- BiIn2GaSe6 [R3]: DFT (PBE) hole conductivity effective mass (directional harmonic mean) 0.578 m0
- LaLuSi2O7 [C2]: DFT (r2SCAN) (remark: doubtful) hole conductivity effective mass (directional harmonic mean) 2.556 m0
- Ca2TiSiO6 [P4/mmm]: DFT (PBE) (remark: doubtful) hole conductivity effective mass (directional harmonic mean) 1.119 m0
- Ga2AlAs3 [P63mc]: optB88-vdW hole conductivity effective mass (directional harmonic mean) 0.077 m0
- ordered HfS0.6Se1.4 [Cm]: rev-vdW-DF2 hole conductivity effective mass (directional harmonic mean) 0.264 m0
- hexagonal boron nitride, +1.5% shear strain between [11-20] and [1-100]: rev-vdW-DF2 (remark: doubtful) hole conductivity effective mass (directional harmonic mean) 0.957 m0
- ordered Na0.8Li0.2F [R-3m]: DFT (PBEsol) (remark: doubtful) hole conductivity effective mass (directional harmonic mean) 8.204 m0
- In6P5As [C222]: r²SCAN+D3(BJ) hole conductivity effective mass (directional harmonic mean) 0.144 m0
- gamma-trisilicon tetranitride [Fd-3m], +1.5% biaxial strain in the (001) plane: DFT (PBEsol) (remark: doubtful) hole conductivity effective mass (directional harmonic mean) 0.789 m0
- LuLaTa2O8 [P2]: DFT (r2SCAN) hole conductivity effective mass (directional harmonic mean) 3.073 m0
- CaSi6N8 [Imm2]: DFT (PBEsol) hole conductivity effective mass (directional harmonic mean) 1.512 m0
- C3Si2 [R3m]: DFT (r2SCAN) hole conductivity effective mass (directional harmonic mean) 0.601 m0
- ilmenite-type cadmium metastannate: DFT (PBEsol) (remark: doubtful) hole conductivity effective mass (directional harmonic mean) 2.506 m0
- La2ScInO6 [Fm-3m]: LAK (remark: doubtful) hole conductivity effective mass (directional harmonic mean) 0.854 m0
- ordered Hf0.25Zr0.75S2 [I-42m], at 1.5 GPa: revPBE hole conductivity effective mass (directional harmonic mean) 0.455 m0
- Ga4Al2P5As [Cm], +1% biaxial strain in the (001) plane: DFT (PBE) hole conductivity effective mass (directional harmonic mean) 0.287 m0
- ordered GaP0.5As0.5 [Pmn21]: DFT (r2SCAN) hole conductivity effective mass (directional harmonic mean) 0.199 m0
- Sc2TaNbO8 [I-4], -3% biaxial strain in the (001) plane: DFT (PBEsol) (remark: doubtful) hole conductivity effective mass (directional harmonic mean) 1.518 m0
- ordered As2Se1.5S1.5, nanosheet, +1% uniaxial strain along a shortest lattice vector: DFT (PBE) hole conductivity effective mass (directional harmonic mean) 0.552 m0
- ScAl3O6 [R3], -1% biaxial strain in the (0001) plane: rSCAN (remark: doubtful) hole conductivity effective mass (directional harmonic mean) 2.886 m0
- LiBiTi2O6 [R3], +3% biaxial strain in the (0001) plane: DFT (PBEsol) hole conductivity effective mass (directional harmonic mean) 2.154 m0, strain-induced change in total energy 16.06 meV per atom, average in-plane stress (tensile positive) 7.726 GPa
- WO3 (tungstia) [P4/nmm], -1% biaxial strain in the (001) plane: DFT (LDA) (remark: doubtful) hole conductivity effective mass (directional harmonic mean) 1.618 m0
- chalcopyrite CuBS2, -1.2% biaxial strain in the (001) plane: DFT (LDA) hole conductivity effective mass (directional harmonic mean) 0.572 m0
- InGaAlN3 [Cmc21], at 5 GPa: DFT (PBEsol) (remark: doubtful) hole conductivity effective mass (directional harmonic mean) 0.554 m0
- ScInAl2O6 [R3]: DFT (PBE) hole conductivity effective mass (directional harmonic mean) 2.140 m0
- SnGe2Si3N8 [C2/m]: DFT (PBEsol) hole conductivity effective mass (directional harmonic mean) 0.647 m0, VRH shear modulus G 187.1 GPa, Hill-averaged Young's modulus 451.0 GPa
- Al2SiGeO7 [Cm]: mBJ (remark: doubtful) hole conductivity effective mass (directional harmonic mean) 2.371 m0
- Li2TaNbO6 [C2], +1% uniaxial strain along [001]: DFT (PBEsol) (remark: doubtful) hole conductivity effective mass (directional harmonic mean) 1.512 m0
- Pb2ZrTiO6 (lead zirconate titanate 50/50) [P4/mmm], on the lattice of Ba2ZrTiO6: DFT (PBE) hole conductivity effective mass (directional harmonic mean) 0.464 m0
- Ga3ScO6 [Cm]: DFT (PBEsol) (remark: doubtful) hole conductivity effective mass (directional harmonic mean) 1.031 m0
- Cs2PtC2 [P-3m1]: DFT (PBE) (remark: doubtful) hole conductivity effective mass (directional harmonic mean) 0.385 m0
- TiSiO4 (titanium orthosilicate) [Pmma], +1.5% biaxial strain in the (001) plane: DFT (PBE) (remark: doubtful) hole conductivity effective mass (directional harmonic mean) 1.347 m0